A native oxygen interstitial next to a substitutional yttrium impurity at the lanthanum site in A-type La2O3 (charge-state-specific ground-state geometry) was studied in DFT-r2SCAN (remark: not checked against measurements), where its (0/2+) CTL above the VBM equals 0.25 eV, its shift per unit pressure of the (+2/0) defect level measured from the valence band edge, ET − EV equals -28 meV/GPa and its d(EC − ET)/dp, +2/0 level equals 30 meV/GPa. Within DD-RSH-CAM, a substitutional niobium impurity at the zinc site in ordered ZnSe0.25S0.75 in P-43m (atomically ordered alloy) (remark: less sure for a partly filled d or f shell) is found to have a (2+/3+) CTL above the VBM of 0.41 eV, a (2+/3+) CTL below the CBM of 3.30 eV, a (+/2+) CTL above the VBM of 0.93 eV, a (+/2+) CTL below the CBM of 2.77 eV, a (0/+) CTL above the VBM of 2.91 eV and a (0/+) CTL below the CBM of 0.80 eV. A carbon vacancy next to a substitutional fluorine impurity at the carbon site in 4H-SiC (kk configuration on C sites, total magnetic moment 0 μ_B for q = +1 and 1 μ_B for q = 0, metastable configuration for q = +1) was studied in DFT-r2SCAN (remark: this method missed its lab check), where its (0/+) CTL above the VBM equals 1.56 eV and its (0/+) CTL below the CBM equals 1.05 eV. Within DFT-r2SCAN, a substitutional selenium atom next to a substitutional gold atom in c-Si (total magnetic moment 2 μB for q = +1 and 1 μB for q = 0) (remark: the spin is unsure; this method missed its lab check) is found to have a (0/+) CTL above the VBM of 0.33 eV and a (0/+) CTL below the CBM of 0.45 eV. Within DD-r²SCAN, a substitutional platinum impurity at the gallium site in zinc-blende GaAs (charge-state-specific ground-state geometry) (remark: the spin is unsure) is found to have a (−/0) CTL above the VBM of 0.74 eV, a shift per unit pressure of the (0/-1) defect level measured from the valence band edge, ET − EV of -2 meV/GPa and a d(EC − ET)/dp, 0/-1 level of 115 meV/GPa. Mn on Al's site in InAlP2 in P-4m2 was studied in r²SCAN with HSE06 band edges (remark: not converged with the cell's size; less sure for a partly filled d or f shell; this method missed its lab check), where its (0/+) CTL above the VBM equals 0.17 eV and its (0/+) CTL below the CBM equals 2.10 eV. an adsorbed tungsten atom on freestanding single-layer WS2 (2H phase) under a biaxial tensile strain of 4% was studied in DFT-HSE06 (remark: the adatom has sunk in, nearly as a split interstitial; the same atoms are lower as another defect; a charge is only barely stable; such values missed their lab check), where its (0/+) CTL above the VBM equals 0.08 eV, its (0/+) CTL below the CBM equals 1.30 eV and its vacuum-referenced (+1/0) charge transition level equals -5.81 eV. Within DD-r²SCAN, a substitutional magnesium impurity at the silicon site next to a substitutional aluminum impurity at the silicon site in β-Si3N4 (charge-state-specific ground-state geometry) (remark: the pair may not be bound; not checked against measurements) is found to have a (2−/−) CTL above the VBM of 1.66 eV, a shift per unit pressure of the (-1/-2) defect level measured from the valence band edge, ET − EV of 23 meV/GPa and a d(EC − ET)/dp, -1/-2 level of -9 meV/GPa. A nitrogen vacancy next to a substitutional beryllium impurity at the aluminum site in wurtzite AlN (total magnetic moment 1 μB for q = +1 and 0 μB for q = 0) was studied in DFT-HSE06, where its (0/+) CTL above the VBM equals 1.75 eV and its (0/+) CTL below the CBM equals 3.85 eV. an extra In atom in amorphous Zn2SiO4 (mean over cells' lowest sites) was studied in DFT-r2SCAN (remark: not checked against measurements; a learned potential made the glass; a charge between them is left out, as it didn't stay on the guest), where its (+/3+) CTL above the VBM equals 1.75 eV. A substitutional aluminum atom next to a substitutional aluminum atom in diamond (C) (charge-state-specific ground-state geometry) was studied in DFT-r2SCAN (remark: the pair may not be bound), where its (−/0) CTL above the VBM equals 3.33 eV, its shift per unit pressure of the (0/-1) defect level measured from the valence band edge, ET − EV equals 10 meV/GPa and its d(EC − ET)/dp, 0/-1 level equals -4 meV/GPa. La on Hf's site next to Y on Hf's site in HfO2 in Pca21 (in its lowest form at each charge) was studied in DFT-HSE06 (remark: the pair may not be bound; its two charges lie on unlike sites or axes; not checked against measurements), where its (2−/0) CTL above the VBM equals 1.11 eV, its shift per unit pressure of the (0/-2) defect level measured from the valence band edge, ET − EV equals 6 meV/GPa and its d(EC − ET)/dp, 0/-2 level equals 3 meV/GPa.